{"compound": "β-white phosphorus", "method": "an optimally tuned hybrid", "calculated bandgap [eV]": 4.64, "expt.": "band gap = 1.9 eV (fibrous red phosphorus)"}
{"compound": "LiH2SeI", "space_group": "P21", "method": "HSE06", "calculated bandgap [eV]": 4.81}
{"compound": "Hf5BN4", "space_group": "I4/m", "method": "PBEsol", "total magnetic moment per atom [μ_B/atom]": 0.00}
{"compound": "AgZnGaTe3", "space_group": "Cm", "method": "r²SCAN+rVV10", "remark": "no self-trapped carrier was found", "EST(h⁺) [eV]": 0.00}
{"compound": "zinc perrhenate", "space_group": "P-3m1", "method": "rev-vdW-DF2", "E_form [eV per atom]": -1.69}
{"compound": "double perovskite calcium orthotellurate", "system": "(001) face", "method": "r2SCAN", "remark": "from the mean of two faces 0.9 eV apart; about 1.5 eV less on a face of like energy", "electron affinity at the semilocal level [eV]": 1.46, "VBM depth below vacuum (semi-local functional) [eV]": 5.81}
{"compound": "TaV2C", "space_group": "P-3m1", "method": "r2SCAN", "total magnetic moment per atom [μ_B/atom]": 0.00}
{"compound": "Hg3BeTe4", "space_group": "P-43m", "method": "r²SCANh", "calculated bandgap [eV]": 0.94}